Calculated properties

Within DFT (r2SCAN), RbInSe (space group Cmcm) (+2% uniaxial strain along [010]) is found to have a longest distance from Rb to its first shell of neighbours of 4.421 Å and a mean transverse strain of -0.328 %.